Computed values

compound; space group; functional; result
SrCuGa2; Cmcm, no. 63; r2SCAN; "bare intraband plasma frequency ħω_p 4.84 eV; lowest bare plasma energy over all polarisations 4.09 eV; lowest plasmon energy ħω_pl 12.14 eV; quasi-static Q_LSPR (−ε_1/ε_2) at 633 nm 0.01; solar absorptance α_s (opaque) 43 %; visible light transmission (VLT) through a 10 nm film 31 %"
C18H12N2S2; C2, no. 5; HSE06; calculated band gap 3.9 eV
BaGeP2; I-42d; HSE06; "calculated E_g (direct) 1.32 eV; calculated fundamental gap including spin–orbit effects 1.12 eV"
Ca2YGa4; Immm, no. 71; r2SCAN; bulk resistivity times mean free path along the axis where the product is largest 67.8 ×10⁻¹⁶ Ω m²
Ba2SrIr; Immm, no. 71; r2SCAN+rVV10; "G-modulus 9.4 GPa; elastic modulus (E) 23.4 GPa; Poisson's ratio ν 0.24; crystallographic density D_x 5.09 g/cm3; K 13.4 GPa; universal anisotropy 1.5"
YPtSi; P-6m2, no. 187; r2SCAN; "imaginary part of the interband dielectric function at 0.5 eV 5.8; imaginary part of the interband dielectric function at 0.75 eV 24; imaginary part of the interband dielectric function at 1 eV 29; imaginary part of the interband dielectric function at 1.25 eV 22; imaginary part of the interband dielectric function at 1.5 eV 17; imaginary part of the interband dielectric function at 2 eV 10"
C20H8NiS12; P-1, no. 2; r2SCAN+rVV10; "absorption cross section per unit volume of a small sphere in water from 400 to 700 nm 3.1 μm²/μm³; absorption cross section per unit volume of a small sphere in water from 700 to 1350 nm 2.6 μm²/μm³"
LiAg2PO4; I-4, no. 82; r2SCAN; E_form -1.7 eV/atom
Ca2PdCuSb2; P-6m2, no. 187; r2SCAN; density of states at the Fermi energy 0.28 per eV per atom
LaSiP3; Pna2_1, no. 33; r2SCAN shifted to the HSE06 gap; "refractive index n_a at 589 nm 3.60; n (E ∥ b, λ = 589 nm) 3.93; refractive index n in the crystallographic c direction at λ = 589 nm 3.90"
CuAuSn2; P-3m1, no. 164; r2SCAN; V/N 21 Å^3/atom
GdSn3; Pm-3m, no. 221; r2SCAN; total magnetic moment per atom 0.0 μ_B/atom
Ba2SrPd4Sn3; P-4m2; r2SCAN; "bare intraband plasma frequency ħω_p 2.92 eV; lowest bare plasma energy over all polarisations 1.83 eV; lowest plasmon energy ħω_pl 11.16 eV; quasi-static Q_LSPR (−ε_1/ε_2) at 633 nm 0.43; solar absorptance α_s (opaque) 47 %; visible light transmission (VLT) through a 10 nm film 48 %"
C14H14N4S2; P2_1/c, no. 14; r2SCAN+rVV10; "number of electrons in occupied 3p states per S atom 4.3; DOS-weighted average of E − E_VBM over occupied S 3p states -1.48 eV"
CsYMgSe3; Cmcm, no. 63; r2SCAN+rVV10; "electric field gradient (EFG) V_zz at cesium nuclei 5.43 ×10²¹ V/m²; cesium electric field gradient (EFG) asymmetry parameter 0.02; absolute value of eQV_zz/h at the cesium nucleus 0.451 MHz; highest pure quadrupole resonance frequency of cesium 0.097 MHz; electric field gradient (EFG) V_zz at yttrium nuclei 3.99 ×10²¹ V/m²; yttrium electric field gradient (EFG) asymmetry parameter 0.44"
IrPd3Pt4; I4/mmm, no. 139; r2SCAN; "average QTAIM charge of Ir 0.13 e; average QTAIM charge of Pd 0.13 e; average QTAIM charge of Pt -0.13 e"